Task: estimate the PBEsol result for Al5GaN6 (P31m, trigonal) (-4.5% uniaxial strain along [0001]).
Answer: mean transverse strain 1.084 %

Q: What does r2SCAN give for alpha-gallia (-2% uniaxial strain along [0001])?
A: The mean transverse strain is 0.479 %.

Task: estimate the PBE+D3(BJ) result for HfSiTe (P4/nmm) (+1.5% uniaxial strain along [110]).
Answer: mean transverse strain -0.718 %

Q: What does PBEsol give for GeMg4O8Si (P3m1, trigonal) (+0.8% uniaxial strain along [0001])?
A: The mean transverse strain is -0.196 %.

Task: estimate the PBEsol result for Ba2S6TiV (P-3m1, trigonal) (+0.75% uniaxial strain along [11-20]).
Answer: mean transverse strain -0.185 %

Task: estimate the PBE result for AlLa2O6Ru (I4/m, tetragonal) (+2.4% uniaxial strain along [001]).
Answer: mean transverse strain -0.828 %

Task: estimate the PBEsol result for CdMgSSe (P3m1, trigonal) (+2.4% uniaxial strain along [11-20]).
Answer: mean transverse strain -0.902 %

Q: What does PBEsol give for C14 Mn2Zr (-0.75% uniaxial strain along [11-20])?
A: The mean transverse strain is 0.313 %.

Task: estimate the PBE result for LiCu2P2 (I4/mmm) (-1.2% uniaxial strain along [001]) (remark: doubtful).
Answer: mean transverse strain 0.265 %

Task: estimate the PBEsol result for Co2Si2Zr (I4/mmm, tetragonal) (-1.5% uniaxial strain along [001]).
Answer: mean transverse strain 0.461 %

Q: What does PBE give for BaF6GaLi (P-31c, trigonal) (-0.5% uniaxial strain along [0001])?
A: The mean transverse strain is 0.167 %.

Task: estimate the r2SCAN result for 10H-carborundum (P3m1, trigonal) (+2% uniaxial strain along [1-100]).
Answer: mean transverse strain -0.253 %